Simulation summary

* AlMe2Cl adsorbed on α-cristobalite SiO2(101) with 4.9 single silanols per nm², coverage 0.61 per nm², intact: RPA@PBEsol//r2SCAN+rVV10 (remark: not checked against measurements; counts from the monomer, though the vapour can be largely dimers) Ead (negative values indicate attraction to the surface) -1.23 eV